DFT results

We ran rev-vdW-DF2//r²SCAN+rVV10 on the reaction Hf(NMe2)4 → Hf(NMe2)3* + NMe2* (Hf(NMe2)4 = tetrakis(dimethylamido)hafnium) at a full inhibitor layer of ethanethiol (bound by EtSH → C2H5S* + ½ H2; 6.1 per nm²), less one molecule per cell, on bare Cu(111) surface (1.48 nm² supercell) (remark: not checked against measurements; from a constrained structure, not a true saddle) and found that its transition-state energy (relative to the separated reactants) is 2.10 eV and its activation barrier (from the adsorbed state) is 2.73 eV.